Within r²SCAN-D4/SMD//B3LYP-D4, the wet-etch step in which F⁻(aq) cleaves the B-O bond of B(OH)2-OSi(OH)3 (model cluster for borosilicate glass) (associative attack at 1 molar etchant, with 2 more water molecules included explicitly) (remark: this method missed its lab check) is found to have a maximum Gibbs energy rise from the reactants or any minimum to a later transition state at 25 °C of 68.1 kJ/mol and a lg(k/s⁻¹) per bond from Eyring theory at 25 °C and c(etchant) = 1 mol/L of 0.9.

An O atom (bonded to 3 Ga and 1 Zn; 3.47 Å from the defect) at an O vacancy holding two H (charge +2; as one H on metal and a hydroxyl; the missing O was bonded to 3 Ga; nearest metals Ga at 1.8 Å, Ga at 1.8 Å, Ga at 2.5 Å, Ga at 3.3 Å and Ga at 3.4 Å) in a-GaZnO (Ga:Zn = 5:1) was studied in r2SCAN (remark: such values missed their lab check; a learned potential made the glass), where its ¹⁷O quadrupole coupling constant (C_Q) equals -2.99 MHz and its electric-field-gradient (EFG) asymmetry η equals 0.50.

The reaction Sn(THF)* + THF(g) → Sn(THF)2* at a top Sn atom (originally bonded to 6 F) on SnF4(001) (surface unit cell of 1.65 nm²) was studied in ωB97M-V//r²SCAN+rVV10 (remark: not checked against measurements; a state may be metastable), where its reaction energy of the ligand uptake step equals -0.48 eV.

Within RPBE, S substituting for Mo at the coincidence interface of tetragonal MoSi2(110) with β-Si3N4(0001) (one solute atom per 0.53 nm², matched at 3:1 surface cells, rotated by 29.9°, Si3N4 strained by 3.1% and 2.8%) (remark: the same calculation in r2SCAN missed its lab check; an idealized interface, with no sites tried inside the Si3N4; the fracture surfaces are metastable; includes a transfer of charge that parted faces wouldn't have) is found to have a solute-induced change in the work of separation per solute atom in the Rice-Wang model, solute on the Si3N4 side after fracture (negative = embrittling) of 0.32 eV.

the gas-phase dissociative ionization e⁻ + TaCl4(Me-amd) → TaCl3(Me-amd) + Cl⁺ + 2 e⁻ (Me-amd: N,N'-dimethylacetamidinato) was studied in PBE0-D3(BJ)//ωB97X-D3(BJ) (remark: not checked against measurements), where its thermochemical threshold at 0 K equals 16.86 eV.

Within HSE06 on r²SCAN geometries, an In atom (bonded to 5 O; 3.89 Å from the defect) at an O vacancy (charge 0; the missing O was bonded to 2 Ga and 1 Zn; nearest metals Ga at 1.3 Å, Ga at 1.5 Å, Zn at 3.1 Å, Ga at 3.9 Å and In at 3.9 Å) in low-density a-InGaZnO4 model with ρ = 5.24 g·cm⁻³ (remark: such values missed their lab check, which had only other elements; a learned potential made the glass) is found to have a ¹¹⁵In nuclear quadrupole coupling constant (C_Q) of 136 MHz.

tin-doped Hf0.5Zr0.5O2, monoclinic P21/c polymorph, 6.25% cation-site doping (on a (111) polar-phase template at -2% epitaxial strain, in its own energetically favored orientation, one Hf15Zr15Sn2O64 quasirandom configuration) was studied in r²SCAN+rVV10 (remark: not checked against measurements; the monoclinic phase is strongly distorted), where its min(a_pc, b_pc, c_pc) equals 5.038 Å, its intermediate edge length of the pseudocubic cell equals 5.155 Å and its max(a_pc, b_pc, c_pc) equals 5.354 Å.

Within HSE06, a B_Ga-Li_Ga pair in GaN (total magnetic moment 0 μB for q = 0 and 1 μB for q = -1) (remark: the same atoms are lower as another defect; a lower electronic state was found; one vibration describes it poorly; such values missed their lab check) is found to have a HR factor, q = 0, starting at the q = -1 geometry of 22, a ħΩ (charge 0, 0/-1 configuration coordinate) of 52 meV and a ħΩ (charge -1, 0/-1 configuration coordinate) of 54 meV.

A C atom (in C3H11AlN; bonded to 3 H and N; one of 3 alike) of reacted AlH3(NMe3) (split into C3H11AlN (on Mo) and H (on Mo)) on clean (110) surface of molybdenum (adsorbate coverage of 0.89 per nm²) was studied in RPBE ΔSCF on r²SCAN+rVV10 geometries (remark: not checked against measurements; other products may be lower; the hole is probably overscreened in this small cell; a charge-transfer final state, so the main line may lie higher), where its core-level C 1s binding-energy shift (relative to C bonded to 3 H and N in gaseous AlH3(NMe3), after adding the adsorbate-free surface's work function) equals -0.18 eV.

Within HSE06-D3(BJ)//r²SCAN+rVV10, the reaction Al-O-H* + SiMe3(NMe2) → Al-O-SiMe3* + HNMe2 (next cycle's ligand exchange; following O-H* + AlMe3 → O-AlMe2* + CH4 and then O-AlMe2* + H2O → O-AlMe(OH)* + CH4 and then O-AlMe(OH)* + H2O → O-Al(OH)2* + CH4; the grafted Al is bonded to one O and one OH of the surface) on α-cristobalite SiO2(101) surface with 4.9 single silanol groups/nm² (1.63 nm² surface cell) (remark: not checked against measurements; the starting surface has a lower form) is found to have a reaction energy after byproduct desorption, relative to the separated reactants of -0.90 eV, a ΔE from infinitely separated reactants to infinitely separated products for the best of the sites tested of -1.02 eV, a ΔE_rxn from separated reactants to products still adsorbed on the surface of -1.11 eV and a desorption energy E_des of the gaseous product of 0.21 eV.

A Li_Ga-Si_Ga pair in monoclinic Ga2O3 (C1-symmetric defect at the 4-fold Ga site, q = 0) was studied in HSE06 at r²SCAN's lattice, where its interatomic distance d_Si–O from the defect Si, averaged over 2 adjacent O atoms equals 1.629 Å.

one Se atom on free-standing graphene with a four-atom hole (one C and its three neighbours) (saddle-point configuration for penetration) was studied in r²SCAN+rVV10 (remark: bonds of the sheet break open), where its harmonic wavenumber ν̃ of the highest-frequency guest mode (rigid membrane) equals 383 cm^-1 and its 2nd highest harmonic wavenumber of the guest with the sheet frozen equals 321 cm^-1.